First-principles data

compound, space group, system, method, remark, result
SrCa3Pt8, Cm, "La substituting for Ca (next to 1 Ca, 12 Pt and 3 Sr), 1 in 9", r2SCAN+SOC, -, DOS within ~0.4 eV of E_F 0.551 states/eV per atom
Sc8C3O, R-3m, -, optB86b-vdW, -, DOS within ~0.4 eV of E_F 0.709 states/eV per atom
monoclinic AgWSr₂O₆, "C2/m, no. 12", "neutral point defect Hᵢ, 30-atom cell", r²SCAN, -, maximum displacement of a host atom from its unrelaxed position 0.458 Å
monoclinic Al₃Zn₆Au₂AgLa₁₂, "C2, no. 5", -, PBEsol, -, volume per atom 25.7 Å^3/atom
cubic GaRh₂Mn, "Fm3̄m, no. 225", "(110) face, 8.4 Å film", r²SCAN, -, surface energy σ 1.97 J m-2
monoclinic Pd₃SrP, "C2/m, no. 12", -, HSE06, -, DOS within ~0.4 eV of E_F 0.335 states/eV per atom
Pd6Zn2B, Fm-3m, -, BEEF-vdW, -, DOS within ~0.2 eV of E_F 0.402 states/eV per atom
θ-Al2O3, C2/m, "Fe substituting for Al (4-fold site), 1 in 16", PBEsol, -, total spin moment m_s of the cell 5 Bohr magnetons; max. atomic spin moment m_s 3.651 Bohr magnetons
alpha-tungsten carbide, -, "point defect La_{W}, 1 in 18", v2-sregTM, "doubtful: the average over energy may be far from the value at the Fermi level itself, and can even change the other way", DOS within ~0.4 eV of E_F 0.292 states/eV per atom
PdSnS, P213, "(001) surface, 12.2 Å film", SCAN+rVV10, doubtful: it includes the strain energy of another functional's geometry, surface energy σ 0.89 J m-2
CaAu6Zn6, C2/m, "Ga substituting for Zn (site 2 of 2), 1 in 12", PET-OMat-S (machine-learned potential), -, energy of substitution 0.12 eV
PtSeTe, P-3m1, "sheet, 1 layer", rev-vdW-DF2, -, enthalpy of formation -0.27 eV per atom
rhombohedral IrKS₂, "R3̄m, no. 166", "(112̄0) face, 9.3 Å film", r²SCAN, -, surface energy σ 0.96 J m-2
D022 tantalum trialuminide, -, "point defect Re_{Ta}, 1 in 9", r²SCAN, -, DOS within ~0.4 eV of E_F 0.223 states/eV per atom
monoclinic GaCrSe₃, "P2₁/m, no. 11", "2D sheet, 1 layer", HISS, -, calculated E_g 1.75 eV
tetragonal NiCo₂, "I4/mmm, no. 139", "(110) face, 3.4 Å film", r²SCAN, -, magnetic moment 1.56 Bohr magnetons per atom
rhombohedral PdBaGe₂, "R3̄m, no. 166", "(112̄0) face, 12.8 Å film", LDA, -, work function φ 3.53 eV
tetragonal GaZn₄Zr₅, "P4/mmm, no. 123", -, PET-MAD-S 1.6 (machine-learned potential), -, Hill-averaged shear modulus G_H 27.88 GPa; VRH-averaged elastic modulus E 76.85 GPa; second-order elastic constant C11 129.4 GPa; second-order elastic constant C12 89.53 GPa; second-order elastic constant C13 98.75 GPa; second-order elastic constant C33 115.0 GPa
alpha-germanium monotelluride, -, "point defect Fe_{Ge}, 6.25% Fe", r2SCAN+rVV10, -, total spin moment m_s of the cell 4 Bohr magnetons; max. atomic spin moment m_s 3.414 Bohr magnetons
Mg6Ir2Ag, P-3m1, -, SevenNet-0 (machine-learned potential), -, enthalpy of formation -0.28 eV per atom
tetragonal Sn₃Pd₄SrBa₂, "P4̄m2, no. 115", "neutral point defect Pd_{Sn} (4-fold site), 30-atom cell, from the pure elements", r²SCAN, doubtful: it includes the strain energy of another functional's geometry, ΔE_f 0.95 eV
Sc6Se5S, C2/m, "(010) surface, 17.1 Å film", r2SCAN+D3(BJ), -, calculated E_g 0.00 eV
trigonal InCuNiHf, "P3̄m1, no. 164", "neutral point defect Ni_{Cu}, 32-atom cell, from the pure elements", HSE06, doubtful: it includes the strain energy of another functional's geometry, ΔE_f -0.41 eV
tetragonal AlZr₄As, "P4/mcc, no. 124", -, OFR2, -, DOS within ~0.4 eV of E_F 0.682 states/eV per atom